[r²SCAN] CrSn2TaO6 (#146): largest atom-resolved magnetic moment = 2.38 μB, magnetization = 0.00 T, ferromagnetic stabilization energy relative to the lowest competing magnetic order = -2 meV per magnetic atom